DFT results

## Sc<sub>2</sub>CaTe<sub>4</sub> in P2/m, monoclinic
r²SCAN+SOC results
remark: The undoped crystal's own electrons and holes change the coefficient by 10 μV/K or more up to 10¹⁸ per cm³ at 300 K, up to 10¹⁹ at 600 K and up to 10²⁰ at 900 K, and the second set's often at heavier doping and lower temperature too. Those values hang on the gap, and on giving electrons and holes the same relaxation time. r2SCAN usually makes a gap too narrow. HSE06 gives these bands a gap of 0.54 eV
intrinsic conductivity normalised by the relaxation time τ at 300 K: 0.032 ×10¹⁸ per Ω m s
intrinsic conductivity normalised by the relaxation time τ at 600 K: 0.56 ×10¹⁸ per Ω m s
intrinsic conductivity normalised by the relaxation time τ at 900 K: 1.9 ×10¹⁸ per Ω m s